Computed values

Formula, Symmetry, Case, Method, Remark, Result
one lead atom on an unsupported 1H-phase TaS₂ monolayer with one sulfur vacancy on the upper side, -, where it lands from above, rev-vdW-DF2, the same calculation in r2SCAN+rVV10 missed its lab check, "z − z_mid, with z_mid the mid-plane of the sheet 2.64 angstrom"
Ru(0001) (clean surface), -, "reaction PhSH → S* + C6H5* + H* (in which further bonds part too; PhSH = benzenethiol), 1.01 nm² cell", optB88-vdW//r2SCAN+rVV10, not checked against measurements; other bonds change too, ΔE_r for forming the adsorbed products from the non-interacting reactants -4.70 eV
silver atom replacing tellurium in a free-standing 2H-MoTe₂ monolayer, -, -, r2SCAN+rVV10, -, thermodynamically stable charge state with the Fermi level at mid-gap 0.00 e
gas-phase reaction ZnH(OMe) → ZnH2 + HCHO, -, -, ωB97M(2)//PBE0-D3(BJ), not checked against measurements, ΔrH(298 K) 126.6 kJ/mol
wurtzite AlN with Lu on 33.3% of the cation sites, -, "(0001) film at -1% biaxial strain, one quasi-random Al32Lu16N48 cell, uniform polarization reversal through the layered hexagonal structure", r2SCAN+rVV10, -, V_TS per cation 22.21 Å^3; c/a ratio at the transition state 1.456; computed E_g (at the transition state) 1.9 eV
CHCHCHCHCHO + O → CHCHCHCCHO + OH reaction with all species adsorbed on Ir(111), -, -, harmonic transition-state theory on rev-vdW-DF2, this method missed its lab check on barriers, "log₁₀(k_1/s⁻¹), forward step, per site with θ = 1 for each adsorbed reactant, T = 200 °C 1.9; log₁₀(k_1/s⁻¹), forward step, per site with θ = 1 for each adsorbed reactant, T = 300 °C 3.9; log₁₀(k_1/s⁻¹), forward step, per site with θ = 1 for each adsorbed reactant, T = 400 °C 5.4; lg(k_rev/s⁻¹) at 300 °C, site-normalised, unit coverages 3.5"
amorphous In-Ga-Zn oxide (In:Ga:Zn = 1:1:4), -, "O atom (bonded to 1 In and 3 Zn; 2.66 Å from the defect) at an O vacancy (charge 0; the missing O was bonded to 1 In and 3 Zn; nearest metals Zn at 1.5 Å, Zn at 1.7 Å, Zn at 1.8 Å, In at 2.3 Å and Zn at 3.3 Å)", r²SCAN, not checked against measurements; a learned potential made the glass; with the core hole its sign may differ, initial-state chemical shift of the O 1s binding energy from its mean in the defect-free film 0.20 eV; initial-state oxygen 1s core-electron binding energy minus that of the same atom without the defect 0.26 eV
CaCu5-type YCu5, P6/mmm, -, RPBE, not checked against measurements, "G/A (ballistic) across (0001) 0.939 ×10¹⁵ S/m²; G/A (ballistic) across (10-10) 0.573 ×10¹⁵ S/m²; G/A (ballistic) across (11-20) 0.604 ×10¹⁵ S/m²; G/A (ballistic) across (10-11) 0.849 ×10¹⁵ S/m²; mean ballistic G/A, averaged over all planes 0.748 ×10¹⁵ S/m²"
clean tungsten (110) surface, -, "reaction Br* + H* → HBr (ligand's removal by adsorbed hydrogen; following HBr → Br* + H*), 1.13 nm² cell", r2SCAN+rVV10, not checked against measurements; no saddle was found, activation energy barrier (E_a) 3.29 eV
titanium disilicide, "Fddd, no. 70", "free-standing (001) slab, 1.7 nm thick,, with a the shortest axis and c the longest, 8 atomic layers, with 5.1 N atoms/nm² adsorbed in an ordered layer on the top face", RPBE on rescaled r2SCAN geometries, this method missed its lab check on elements' work functions, WF (avg. of top and bottom faces) 3.90 eV
gas-phase reaction PtF3 → PtF2 + F, -, -, r2SCAN-D4//PBE0-D3(BJ), not checked against measurements; spin-orbit coupling is treated only roughly, "heat of reaction, ΔH, at 298 K 235.5 kJ/mol"
hydroxylated m-ZrO₂(-111) with 4.5 bridging OH/nm², -, "reaction O-H* + hexyne → O-(hexyne·H)* (hexyne = 3-hexyne), 1.33 nm² cell, gas at 10 Pa", transition-state theory on r2SCAN+rVV10, "this method missed its lab check on sticking probabilities; a lower path may exist; the product can fall back, so it assumes a further step that takes 1 s", "log10(r_net / s⁻¹) per site at 150 °C, competing reactions neglected -5.3; log10(r_net / s⁻¹) per site at 250 °C, competing reactions neglected -4.6; log10(r_net / s⁻¹) per site at 350 °C, competing reactions neglected -5.8; log10(r_net / s⁻¹) per site at 450 °C, competing reactions neglected -7.0"
a-InGaZnO₄ at a low density of 5.53 g/cm³, -, "O atom (bonded to 1 In, 1 Ga and 1 Zn; 3.62 Å from the defect) at an O vacancy holding two H (charge 0; as two H on metals; the missing O was bonded to 2 In, 1 Ga and 1 Zn; nearest metals Ga at 1.7 Å, Zn at 2.1 Å, In at 2.5 Å, In at 2.8 Å and Ga at 2.9 Å)", HSE06 on r2SCAN geometries, such values missed their lab check; a learned potential made the glass, electric quadrupole coupling constant C_Q of the O-17 nucleus 6.19 MHz
SiCl₃CH₂CHCH₂ adsorbed on the Co/Si-terminated CoSi₂(110) surface, -, -, rev-vdW-DF2, -, change in zero-point energy upon adsorption 0.03 eV; net atoms-in-molecules (AIM) charge of the adsorbate -1.21 e; Δφ on adsorption at 1.21 nm² per adsorbate -0.33 eV; maximum harmonic vibrational wavenumber of the adsorbate 2953 cm-1
wet-etch step in which aqueous OH⁻ breaks the Ge-Si bond of the SiGe cluster model GeH(SiH₃)F-SiH₃, -, "3 further explicit waters, etchant at 1 mol/L, associative path", ωB97M-V/SMD//B3LYP-D4, this method missed its lab check, "electronic energy of the entrance-channel complex relative to the separated-reactant asymptote -29.4 kJ/mol; E_elec rel. to isolated reactants (TS1, Ge-O formation, 2 × H transfer) -20.4 kJ/mol; E_el(INT1, adduct) − E_el(separated reactants) -83.0 kJ/mol; relative electronic energy of the second intermediate (bond cleaved, new group at the center, separated reactants set to zero) 18.4 kJ/mol; electronic energy of TS3 (H transfer) relative to the separated reactants 45.0 kJ/mol; electronic energy change from the isolated reactants to the product complex -93.7 kJ/mol"
"lanthanum-doped GaN, hexagonal BN-like polymorph with planarity enforced, 8.33% cation-site doping", -, "clamped to the wurtzite phase's (0001) plane at -1% biaxial strain, one quasi-random Ga44La4N48 cell", r²SCAN, not checked against measurements, cell parameter a 3.224 angstrom; unit-cell parameter c 5.720 angstrom
Ca + Rh system (two neutral atoms in free space), -, "lowest electronic state found, classical scattering by the repulsive part of the potential, by centre-of-mass energy", scalar-relativistic r2SCAN, not checked against measurements, momentum-transfer cross section at 100 eV 3.74 Å²; momentum-transfer cross section at 300 eV 2.39 Å²; momentum-transfer cross section at 1000 eV 1.33 Å²; momentum-transfer cross section at 3000 eV 0.664 Å²
In1 Lu2 Ni2, "P4/mbm, no. 127", r2SCAN structure, r2SCAN + SOC + Boltzmann transport with a constant mean free path, the same calculation in r2SCAN missed its lab check, "ordinary Hall effect (OHE) coefficient in a weak a-axis magnetic field at 295 K (negative for electrons) -1.17 ×10⁻¹⁰ m³/C; ordinary weak-field Hall coefficient at 295 K with the field along the c axis (negative for electron-like carriers) 1.53 ×10⁻¹⁰ m³/C; low-field ordinary Hall constant at 295 K, averaged over field directions (positive if hole-like) -0.268 ×10⁻¹⁰ m³/C"
Si₂Cl₆_ad on the Si termination of tetragonal MoSi₂(112) already bearing O adatoms at an areal density of 9.7 nm⁻², -, 1.24 nm² cell, rev-vdW-DF2, the surface itself rearranges; the layer rearranges into a lower form than its reference; the search may have missed a lower arrangement of the layer; may include a further rebuilding of the surface, net atoms-in-molecules (AIM) charge of the adsorbate 0.03 e; adsorption-induced work function shift Δφ -0.42 eV; maximum harmonic vibrational wavenumber of the adsorbate 590 cm-1
β-Si3N4, P63/m, "Ti on Si's site, in its lowest form at each charge", DD-r2SCAN, not checked against measurements, "V_rel (q = -2, E_F = VBM) 12.1 Å^3; trace of the relaxation volume tensor for q = -2, E_F at the CBM 7.5 Å^3"
non-crystalline In–Ga–Zn oxide with [In]:[Ga]:[Zn] = 1:3:2, -, "H atom (neighbours Ga at 1.72 Å (which has 3 O), Ga at 1.74 Å (3 O); nearest O at 2.66 and 2.68 Å) at an O vacancy holding one H (charge +1; as H on metal; the missing O was bonded to 1 In and 2 Ga; nearest metals Ga at 1.9 Å, Ga at 1.9 Å, In at 2.7 Å, Zn at 3.4 Å and In at 3.5 Å)", r²SCAN, "such values missed their lab check, which had only other elements; a learned potential made the glass", ²H NMR quadrupolar coupling parameter C_Q 0.070 MHz; η (EFG) 0.27
gas-phase dissociative ionization e⁻ + HfH(vinyl)3 → Hf(vinyl)3 + H⁺ + 2 e⁻, -, -, B2GP-PLYP-D3(BJ)//ωB97X-D3(BJ), not checked against measurements, thermochemical reaction threshold ΔE(0 K) 16.88 eV
"the aqueous cleavage of the Zn-O bond of Zn(OH)(H2O)2-OZn(OH)(H2O)2 (a cluster model of an oxide of In, Ga, Zn or Sn, such as IGZO or ITO) by two HF", -, "3 further explicit waters, etchant at 1 mol/L, its parts already together, a path on which the metal first binds the new group", ωB97M-V/SMD//B3LYP-D4, "this method missed its lab check; includes the metal's uptake of water; the metal may hold too few waters; forms with a further bridge, which can be much lower, were left out", "electronic energy of the entrance-channel complex relative to the separated-reactant asymptote -139.1 kJ/mol; electronic energy of transition state 1 (zinc–fluorine bond formation) referenced to the infinitely separated reactants -135.0 kJ/mol; ΔE_elec of Int1 (incoming non-aqua ligand coordinated to the metal, bond not yet cleaved) relative to infinitely separated reactants -149.6 kJ/mol; electronic energy change from the isolated reactants to transition state 2 (hydrogen transfer) -118.5 kJ/mol; electronic energy of the second intermediate (bond intact, new non-water ligand on the metal) relative to separated reactants -126.3 kJ/mol; ΔE_el of the Zn–O bond-breaking transition state TS3 vs. separated reactants -123.0 kJ/mol"
(111) surface of TiN with a full NH overlayer where the next nitrogen layer would lie, -, "Si atom (in C3H9Si; bonded to 3 C, and to N of the surface) of the adsorbed product of the step N-H* + SiMe3(NMe2) → N-SiMe3* + HNMe2, coverage 1.08 per nm²", PBEsol ΔSCF on r2SCAN+rVV10 geometries, not checked against measurements; an idealized termination; the product may have lower forms; the hole is probably overscreened in this small cell, "core-level Si 2p3/2 binding-energy shift (relative to Si bonded to N and 3 C in gaseous SiMe3(NMe2), after adding the adsorbate-free surface's work function) -2.44 eV"
second intermediate in the aqueous cleavage of the Si-N bond of Si(NH2)3-NHSiF3 (a cluster model of silicon nitride) by HF with H3O⁺, -, "3 further explicit waters, etchant at 1 mol/L, its parts already together, associative path; at this point: adduct", B3LYP-D4/C-PCM, -, Si–N distance to the leaving group 1.760 angstrom; new Si–O bond length 1.654 angstrom; angle between the newly bound group and the leaving group at the reaction center 115 degrees
the reaction CH3CCH* + O* → CH3CC* + OH* on Mo(321), -, -, harmonic transition-state theory on RPBE//rev-vdW-DF2, -, "log₁₀(k_1/s⁻¹), forward step, per site with θ = 1 for each adsorbed reactant, T = 200 °C -2.4; log₁₀(k_1/s⁻¹), forward step, per site with θ = 1 for each adsorbed reactant, T = 300 °C 0.3; log₁₀(k_1/s⁻¹), forward step, per site with θ = 1 for each adsorbed reactant, T = 400 °C 2.3; lg(k_rev/s⁻¹) at 300 °C, site-normalised, unit coverages 3.9"
hydroxyl-covered monoclinic HfO₂(-111) with OH densities of 2.3 nm⁻² (terminal) and 2.3 nm⁻² (bridging), -, "C atom (bonded to 2 H and 2 C; one of 2 alike) of intact adsorbed BuNH2, coverage 0.76 per nm²", PBEsol ΔSCF on r2SCAN+rVV10 geometries, "its lab check passed, but had no case like this", C 1s XPS peak position on a binding-energy scale zeroed at the adsorbate-free surface's vacuum level and calibrated with one measured line 290.20 eV
α-quartz SiO2(0001) with 9.7 F per nm², -, "etch step (*O)2SiF2 + HF(g) → (*O)SiF3 + *OH (HF breaking the Si-O back bond), 1.44 nm² cell", transition-state theory on r2SCAN+rVV10, this method missed its lab check on barriers, common logarithm of the rate in s⁻¹ per empty site for crossing the barrier from the gas at 1 Torr and 25 °C -11.1; common logarithm of the rate in s⁻¹ per empty site for crossing the barrier from the gas at 1 Torr and 250 °C -5.3; common logarithm of the rate in s⁻¹ per empty site for crossing the barrier from the gas at 1 Torr and 600 °C -2.1; log10 of the rate constant in s⁻¹ for reaction from the adsorbed state at 25 °C -6.4; log10 of the rate constant in s⁻¹ for reaction from the adsorbed state at 250 °C 1.3; log10 of the rate constant in s⁻¹ for reaction from the adsorbed state at 600 °C 5.4
bixbyite In2O3, Ia-3, "N on O's site next to a vacancy of O, charge +1, C1 symmetry, local vibrational mode: the only one", RPBE at r2SCAN's lattice, "its lab check passed, but had no case like this", harmonic wavenumber 674 cm-1
gaseous HfCpBr, -, name: bromo(cyclopentadienyl)hafnium, CCSD(T)//ωB97X-D3(BJ), not checked against measurements, negative-ion vertical detachment energy 0.86 eV
"In-doped, O-deficient anatase TiO₂ (2 In_Ti + 1 V_O in 12 f.u.)", -, "lowest arrangement found, stress-free, space group P1, the ideal anatase cell's axes a ≤ b, single domain at 0 K and fixed strain", r2SCAN+rVV10 with PBEsol's Born charges and ε∞, this method missed its lab check, lowest principal value of the static dielectric constant κ 21.2; middle principal value of the diagonalised static permittivity tensor 38.6; maximum static dielectric eigenvalue ε_max 45.0
rutile (titanium(IV) oxide), -, Au on the Ti site, DD-RSH-CAM, "spin-orbit coupling matters here, and is left out; less sure for a partly filled d or f shell", ε(+1/-1) − E_v 1.83 eV; E_c − ε(+1/-1) 2.25 eV; ε(-1/-2) − E_v 2.41 eV; E_c − ε(-1/-2) 1.66 eV; ε(-2/-3) − E_v 2.86 eV; E_c − ε(-2/-3) 1.21 eV